DFT results

bronze-phase titanium dioxide, -2% uniaxial deformation along [010] / GFN1-xTB (tight binding) (remark: doubtful) / average electron effective mass 2.40 m_0 [experiment: unstrained TiO2 (anatase, I41/amd): electron mass = 1 m_e (approximate)]
KLiHI in #99, +1.5% biaxial strain parallel to (100) / DFT (PBE) (remark: doubtful) / average electron effective mass 0.60 m_0
SnSi5C6 in #156, -0.8% biaxial strain parallel to (0001) / TPSS / average electron effective mass 0.47 m_0
ordered Si0.625Ge0.375 in #215 / revPBE / average electron effective mass 0.33 m_0
YAlN2 in #156 / DFT (PBEsol) / average electron effective mass 0.25 m_0
Rb2Se5 in #19, at the lattice parameters of Cs2Se5 / PBEsol+D3(BJ) / average electron effective mass 1.77 m_0
In4Al3P3As4 in #160 / DFT (PBEsol) / average electron effective mass 0.06 m_0
LiAsP3O10H in #5 / r2SCAN meta-GGA / average electron effective mass 0.85 m_0
ordered Hf0.5Zr0.5O2 in #59, +1% uniaxial deformation along [100], cell otherwise fixed / AM05 / average electron effective mass 0.85 m_0
yttrium niobate in #115 / DFT (PBEsol) (remark: doubtful) / average electron effective mass 0.61 m_0
ordered Zn0.75Hg0.25S in #156 / DFT (PBEsol) / average electron effective mass 0.13 m_0
CdSc2S4 in I-4 / DFT-LDA / average electron effective mass 1.20 m_0
ScBN2 in #146 / r2SCAN+D3(BJ) / average electron effective mass 0.46 m_0
ordered SrZr0.5Ti0.5O3 in #123, under an applied pressure of 3 GPa / WC / average electron effective mass 0.58 m_0
BeZn3S4 in #156, +2% biaxial strain parallel to (11-20) / PBEsol+D3 / average electron effective mass 0.20 m_0
vanadyl phosphate in #12, strained +4.5% in shear between [010] and [100] / WC (remark: doubtful) / average electron effective mass 3.67 m_0